{"compound": "sulvanite-type copper vanadium selenide", "system": "electrons in the conduction band", "method": "r²SCAN with spin–orbit coupling", "remark": "The undoped crystal's own electrons and holes change the coefficient by 10 μV/K or more up to 10¹⁹ per cm³ at 900 K, and the second set's often at heavier doping and lower temperature too. Those values, of which some even have their sign reversed, hang on the gap, and on giving electrons and holes the same relaxation time. r2SCAN usually makes a gap too narrow. HSE06 gives these bands a gap of 1.69 eV", "Seebeck coefficient at 900 K (doping 1e+18 per cm³) [μV/K]": 246, "Seebeck coefficient at 900 K (doping 1e+19 per cm³) [μV/K]": -509, "Seebeck coefficient at 900 K (doping 1e+20 per cm³) [μV/K]": -425, "Seebeck coefficient at 900 K (doping 1e+21 per cm³) [μV/K]": -233}
{"compound": "YbIn2Se4", "space_group": "Cccm", "system": "holes", "method": "r²SCAN with spin–orbit coupling", "remark": "The undoped crystal's own electrons and holes change the coefficient by 10 μV/K or more up to 10²¹ per cm³ at 300 K, up to 10²¹ at 600 K and up to 10²¹ at 900 K, and the second set's often at heavier doping and lower temperature too. Those values, of which some even have their sign reversed, hang on the overlap, and on giving electrons and holes the same relaxation time. r2SCAN can close a real gap. HSE06 gives these bands a gap of 0.88 eV; The holes are so heavy that they may hop rather than move in bands, which the calculation assumes", "Seebeck coefficient at 900 K (doping 1e+18 per cm³) [μV/K]": -75, "Seebeck coefficient at 900 K (doping 1e+19 per cm³) [μV/K]": -75, "Seebeck coefficient at 900 K (doping 1e+20 per cm³) [μV/K]": -76, "Seebeck coefficient at 900 K (doping 1e+21 per cm³) [μV/K]": -85}
{"compound": "CaBeB2O5", "space_group": "P2_1/c", "system": "hole carriers", "method": "HSE06 with spin–orbit coupling", "remark": "The holes are so heavy that they may hop rather than move in bands, which the calculation assumes", "Seebeck coefficient at 900 K (doping 1e+18 per cm³) [μV/K]": 838, "Seebeck coefficient at 900 K (doping 1e+19 per cm³) [μV/K]": 640, "Seebeck coefficient at 900 K (doping 1e+20 per cm³) [μV/K]": 442, "Seebeck coefficient at 900 K (doping 1e+21 per cm³) [μV/K]": 245}
{"compound": "RbH2PO2", "space_group": "Pnma", "system": "holes", "method": "HSE06 with spin–orbit coupling", "remark": "The holes are so heavy that they may hop rather than move in bands, which the calculation assumes", "Seebeck coefficient at 900 K (doping 1e+18 per cm³) [μV/K]": 821, "Seebeck coefficient at 900 K (doping 1e+19 per cm³) [μV/K]": 622, "Seebeck coefficient at 900 K (doping 1e+20 per cm³) [μV/K]": 423, "Seebeck coefficient at 900 K (doping 1e+21 per cm³) [μV/K]": 221}